Within LAK on r2SCAN geometries, an O atom (bonded to 2 In, 1 Ga and 1 Zn; 3.93 Å from the defect) at interstitial H (charge -1; as a hydroxyl; nearest metals Ga at 2.4 Å, Ga at 2.4 Å, Zn at 2.6 Å, Zn at 3.1 Å and Zn at 3.1 Å) in am-InGaZnO4 (remark: such values missed their lab check; a learned potential made the glass; metals trap two of the electrons, and in HSE06 such forms are almost never as stable as charge +1; includes a lasting rearrangement of the glass) is found to have a ¹⁷O quadrupole coupling constant (C_Q) of 2.83 MHz. Within transition-state theory on ωB97M(2)//PBE0-D3(BJ), the gas-phase reaction Mo(iPr-amd)3 + H2 → MoH(iPr-amd)2 + HiPr-amd (iPr-amd: N,N'-diisopropylacetamidinato) (remark: not checked against measurements; the saddle lies below the separated products; oxidative addition wasn't searched) is found to have a common logarithm of the pseudo-unimolecular rate constant in s⁻¹ at 200 °C with the co-reactant at 100 Pa of -8.5, a common logarithm of the pseudo-unimolecular rate constant in s⁻¹ at 300 °C with the co-reactant at 100 Pa of -6.3 and a common logarithm of the pseudo-unimolecular rate constant in s⁻¹ at 400 °C with the co-reactant at 100 Pa of -4.8. Within HSE06 (partly with r2SCAN force constants) + T-matrix and Boltzmann transport, Ga on the Al site (Ga_Al) in α-aluminum oxide in R-3c, rhombohedral (neutral, 1e20 defects/cm³, averaged over directions) (remark: the same calculation in r2SCAN missed its lab check) is found to have a thermal conductivity (lattice part, 200 K) of 55.9 W m⁻¹ K⁻¹, a thermal conductivity (lattice part, 400 K) of 23.1 W m⁻¹ K⁻¹ and a thermal conductivity (lattice part, 600 K) of 15.2 W m⁻¹ K⁻¹. (Mg, Ta) co-doped layered hexagonal AlN with 25% Mg and 12.5% Ta on the cation sites, layers held flat (clamped to the wurtzite phase's (0001) plane at +2% biaxial strain, one quasi-random Al30Mg12Ta6N48 cell) was studied in GGA-PBEsol (remark: not checked against measurements), where its cell parameter a equals 3.291 Å and its unit-cell dimension along the c axis equals 4.368 Å. Within rev-vdW-DF2//r2SCAN+rVV10, the reaction O-Mo(NtBu)2(NMe2)* + H → O-Mo(NtBu)2* + HNMe2 (ligand's removal by a hydrogen atom; following O-H* + Mo(NtBu)2(NMe2)2 → O-Mo(NtBu)2(NMe2)* + HNMe2; the grafted Mo is bonded to one O of the surface) on α-cristobalite SiO2(101) surface with a single-silanol density of 4.9 nm⁻² (1.63 nm² cell) (remark: not checked against measurements) is found to have an apparent barrier referenced to separated reactants of -0.69 eV, a reverse activation energy from the adsorbed products of 1.32 eV and an energetic span of the reaction path, desorption included (largest rise from any state to a later one) of 1.35 eV. Within harmonic transition-state theory on optB88-vdW//rev-vdW-DF2, N2_ad → 2 N_ad on Ir(111) with a preadsorbed F layer of 13.6 atoms nm⁻² (1.03 nm² cell) (remark: the same calculation in rev-vdW-DF2 missed its lab check on clean surfaces' barriers; the barrier may be too high, as the path starts above the reactants' lowest state) is found to have a log10 of the forward rate constant in s⁻¹ at 200 °C of -27.0, a log10 of the forward rate constant in s⁻¹ at 300 °C of -20.1, a log10 of the forward rate constant in s⁻¹ at 400 °C of -15.3, a log₁₀(k_−1/s⁻¹), reverse step, per site with θ = 1 for each reacting adsorbate, T = 300 °C of 5.6 and a log10 of the reactive sticking coefficient at 300 °C, neglecting site blocking by the layer of -27.5. an antiparallel bilayer of WS2 on MoS2 in AbA CbC stacking (sites lettered from the bottom, anions in capitals, strained to a common lattice, doped by two symmetric gates, carriers at 300 K, atoms held fixed) was studied in rev-vdW-DF2 (remark: not checked against measurements), where its fraction of free carriers localised on layer 1 from the bottom at an electron concentration of 0.3×10¹³ cm⁻² equals 0.97, its fraction of free carriers localised on layer 2 from the bottom at an electron concentration of 0.3×10¹³ cm⁻² equals 0.03, its fraction of free carriers localised on layer 1 from the bottom at an electron concentration of 1×10¹³ cm⁻² equals 0.93, its fraction of free carriers localised on layer 2 from the bottom at an electron concentration of 1×10¹³ cm⁻² equals 0.07, its fraction of free carriers localised on layer 1 from the bottom at an electron concentration of 3×10¹³ cm⁻² equals 0.80 and its fraction of free carriers localised on layer 2 from the bottom at an electron concentration of 3×10¹³ cm⁻² equals 0.20. Ti on Ta's site next to a vacancy of Ta in theta-TaN in P-6m2 (in the lowest form on its migration path) was studied in r²SCAN (remark: not checked against measurements), where its algebraically smallest eigenvalue of P_ij, the elastic dipole tensor (positive if the crystal expands) equals -28.9 eV, its intermediate eigenvalue of the elastic dipole tensor (positive for lattice expansion) equals -5.3 eV and its highest principal component of the elastic dipole tensor, P_max (positive for expansion of the host) equals -4.0 eV. Within r²SCAN, H interstitial in amorphous In-Ga-O (In:Ga = 1:2) (180-atom sample no. 4) (remark: a learned potential made the glass; not checked against measurements; the RPA puts such levels lower in energy) is found to have an E_c − E(+1/-1) between the ground-state sites of the two charge states (q = -1: hydride only) of -0.97 eV and a depth of the thermodynamic transition level ε(+1/-1) below the CBM, using the most stable site for each charge of -0.65 eV. the splitting of surface-bound SiClF3 into surface-bound SiF3 and one chlorine adatom on the molybdenum/silicon-terminated (110) face of tetragonal MoSi2 was studied in rev-vdW-DF2, where its d(Si–Cl) at the transition state for the bond being cleaved equals 2.15 Å, its ν‡ (magnitude of the imaginary frequency, fixed slab) equals 107 1/cm, its q_ads(TS), net Bader charge equals -0.29 e and its ZPE correction to the forward barrier equals -0.03 eV. The band of the N-C stretch of CH3 bonded to N (mixed with the C-C stretch of CH3 bonded to C; 3 modes per cell) at the reacting site after the step Si-H* + Hf(NEtMe)4 → Si-Hf(NEtMe)3* + HNEtMe on Si(111) with a full monolayer of H in on-top sites (1.2 nm² cell) was studied in r2SCAN+rVV10 (remark: the product may have lower forms), where its min. harmonic freq. in the band equals 984 1/cm, its harmonic wavenumber of the highest mode in the band equals 993 1/cm, its harmonic vibrational wavenumber for light polarised along the surface normal equals 993 1/cm and its harmonic wavenumber ν̃ probed by an in-plane electric field equals 985 1/cm. a polycrystalline fluorite NiSi2 interconnect line with a 1 nm nonconducting liner (trench twice as deep as wide, 295 K, diffuse walls, no grain boundaries) was studied in r2SCAN + a Boltzmann-Landauer line model (remark: not checked against measurements; some of the line model's inputs missed their lab checks), where its normalized line resistance R/L for a 12 nm trench width equals 945 Ω/μm. S on the N site (S_N) in β-silicon nitride in P63/m, hexagonal (charge -2, spin 1/2, on the N site with 3 Si at a mean 1.74 Å, about C1 symmetry, nucleus: Si with 3 N at 1.79 to 1.80 Å and 1 S at 2.21 Å, with the most spin) was studied in HSE (remark: this charge is never the stable one; the isotropic part lacks core polarization), where its isotropic hyperfine interaction with the ²⁹Si nucleus equals -444 MHz and its anisotropic ²⁹Si hyperfine constant b (A∥ = a + 2b) equals -33.7 MHz. the gas-phase abstraction Ir(EtCp)(cod) + OH → Ir(cyclo[CH2CH2CHCHCH2CHCHCH])(EtCp) + H2O (cod: 1,5-cyclooctadiene) was studied in ωB97M-V//ωB97X-D3(BJ) (remark: this method missed its lab check on transition metals' reaction enthalpies), where its enthalpy change of the reaction at 298 K equals -105.6 kJ mol⁻¹, its reaction Gibbs energy Δ_rG at 100 °C and 1 bar equals -111.3 kJ mol⁻¹, its reaction Gibbs energy Δ_rG at 200 °C and 1 bar equals -113.2 kJ mol⁻¹, its reaction Gibbs energy Δ_rG at 300 °C and 1 bar equals -115.1 kJ mol⁻¹ and its reaction Gibbs energy Δ_rG at 400 °C and 1 bar equals -117.0 kJ mol⁻¹. Within r2SCAN-D4//ωB97X-D3(BJ), gas-phase CFClBrI fragmenting into CFClBr and atomic iodine (remark: not checked against measurements) is found to have a BDE(0 K) of 1.70 eV. A Ga atom (bonded to 5 O at 1.86 to 2.10 Å) in amorphous Ga2O3 (defect-free, quenched sample 4) was studied in LAK on r2SCAN geometries (remark: such values missed their lab check; a learned potential made the glass), where its ⁷¹Ga NMR quadrupolar coupling parameter C_Q equals -20.9 MHz. Within GGA-PBEsol, polar orthorhombic (Pca21) ZrO2 with Ge on 6.25% of the cation sites ((111) film at -1% biaxial strain, one quasi-random Zr30Ge2O64 cell) (remark: not checked against measurements) is found to have a cell parameter a of 5.266 Å, a b of 5.007 Å and a unit-cell dimension along the c axis of 5.037 Å. Within ωB97M-V/C-PCM//B3LYP-D4, aqueous-phase HF2⁻ attack cleaving the Hf–N linkage of the Hf(OH)3-NHHf(OH)3 cluster representing an oxidized hafnium nitride surface (3 further explicit waters, etchant at 1 mol/L, a path on which the metal first binds the new group) (remark: this method missed its lab check; the change with temperature is unreliable; the metal has fewer neighbors than in many solids, so may react far more easily than its film; the metal may hold too few waters; ωB97M-V's barriers on metals are below measured ones; forms with a further bridge, which can be much lower, were left out) is found to have a log₁₀(k_TST/s⁻¹) per bond (80 °C, [etchant] = 1 M) of -1.8. The (111) surface of CuAl in C2/m (outer planes as cut: Cu2/Al/Al/Cu at depths of 0.0/0.3/0.4/1.1 Å, axes: 12.1 × 4.1 × 6.9 Å) was studied in r2SCAN+rVV10//rev-vdW-DF2 (remark: not checked against measurements), where its work function Φ equals 4.57 eV. Ni on the Hf site (Ni_Hf) in monoclinic hafnia in P21/c, monoclinic (charge -2, spin 1, about C1 symmetry, nucleus: O with 2 Hf at 2.00 to 2.06 Å and 1 Ni at 2.09 Å, 2.09 Å from the atom with the most spin) was studied in r2SCAN on HSE06 geometries (remark: in a test radical the isotropic part was over 25% off the all-electron value), where its a_iso(¹⁷O) equals -22.4 MHz and its anisotropic ¹⁷O hyperfine coupling constant b (A∥ = a + 2b) equals -4.27 MHz. the Br_Nb defect 2.2 Å below the Nb(110) surface was studied in rev-vdW-DF2 (remark: this method missed its lab check on pure metals), where its substitution energy of Br for Nb (Br referenced to gas-phase HBr minus ½ H2, Nb to solid Nb) equals 1.99 eV and its segregation energy E_seg with respect to the same type of site at a depth of 4.6 Å (negative if this site is favoured) equals 0.57 eV. Within transition-state theory on PBE0-D3(BJ), the gas-phase reaction Nb(OiPr)5 → Nb(OH)(OiPr)4 + propene (remark: not checked against measurements) is found to have a log10 of the high-pressure-limit rate constant in s⁻¹ at 200 °C of -11.8, a log10 of the high-pressure-limit rate constant in s⁻¹ at 300 °C of -7.4 and a log10 of the high-pressure-limit rate constant in s⁻¹ at 400 °C of -4.3. SnO2:P (P42/mnm, 4.17% of the Sn sublattice, [P] = 1.1×10²¹ cm⁻³) (periodic array of neutral dopants, at the undoped r2SCAN lattice, no spin-orbit coupling) was studied in r²SCAN (remark: not checked against measurements), where its electron Fermi energy referenced to the conduction band edge equals 1.318 eV. gaseous MoO(Me-amd)2⁻ (doublet, anion of: bis(N,N'-dimethylacetamidinato)oxomolybdenum) was studied in ωB97X-D3(BJ) (remark: the ion is at best metastable), where its distance between the molybdenum and oxygen atoms equals 1.688 Å, its min. Mo-N distance (centre to ligand) equals 2.053 Å, its longest Mo–N distance from the central atom to a ligand equals 2.146 Å, its smallest ∠(N–Mo–N) equals 62 °, its largest ∠N–Mo–N equals 129 ° and its narrowest N–Mo–O angle equals 112 °. Within GGA-PBEsol, P substituting for Al at the coincidence interface of RuAl(110) with Si-terminated 3C-SiC(111) (one solute atom per 1.64 nm², matched at 13:20 surface cells, rotated by 16.1°, SiC strained by 0.8% and -1.3%) (remark: the same calculation in r2SCAN missed its lab check; an idealized interface, with no sites tried inside the SiC; includes a transfer of charge that parted faces wouldn't have) is found to have a Δ(2γ_int) per solute atom in the Rice-Wang model, solute on the SiC fracture surface (negative = embrittling) of 2.00 eV. Within ωB97M-V//ωB97X-D3(BJ), Cl loss from SnCl2(OH2)⁺ to give SnCl(OH2)⁺ in the gas phase (remark: not checked against measurements) is found to have a 0 K dissociation energy of 1.33 eV. Within ωB97M-V//ωB97X-D3(BJ), the gas-phase dissociative electron attachment e⁻ + BCl2(NMe3) → BCl(NMe3) + Cl⁻ (remark: not checked against measurements) is found to have a 0 K thermochemical threshold energy of 0.72 eV. Sc- and V-codoped o-ZrO2 (Pca2₁), Sc at 9.38% and V at 9.38% of the cation sublattice (stress-free, one quasi-random Zr26Sc3V3O64 cell) was studied in r2SCAN+rVV10, where its density ρ equals 5.676 g/cc and its ω_eff of the polar phonons equals 265 1/cm. Within r2SCAN+rVV10//rev-vdW-DF2, the reaction AlH3(N(CH3)3)* → AlH2(N(CH3)3)* + H* on Al-terminated Al3Ti(110) (remark: this method puts whole depositions too far uphill) is found to have a reaction energy for separately adsorbed reactants and products of -0.19 eV. Within harmonic transition-state theory on optB88-vdW//rev-vdW-DF2, the reaction CH3NH2* → CH3NH* + H* on Si-terminated NbSi2(10-12) (remark: the same calculation in rev-vdW-DF2 missed its lab check on barriers) is found to have a log₁₀(k_−1/s⁻¹), reverse step, per site with θ = 1 for each reacting adsorbate, T = 300 °C of -1.9 and a log₁₀ of the surface reaction probability per collision from the gas phase at 300 °C of -2.2. Within PBEsol on r2SCAN+rVV10 geometries, a free-standing ZrO2 slab (parent phase: polar orthorhombic Pca21, orientation: (011), cation layers: 8) (polar axis c, with 1 HCl taken up on each face per 38 Å² cell) (remark: not checked against measurements; includes the effect of the field from its faces' net charge; it may have no barrier to the lower form; only metastable) is found to have a slab energy in excess of the bulk crystal and free HCl at 0 K, divided by the total area of both surfaces of 0.683 J/m^2 and an energy measured from the monoclinic (P21/c) bulk and a reservoir of free HCl at 0 K of 253.9 meV per cation. gaseous Fe(CO)3(OH2) (name: aquatricarbonyliron) was studied in ωB97M-V//ωB97X-D3(BJ) (remark: not checked against measurements; a ground state's spin is unsure), where its adiabatic IE equals 6.08 eV.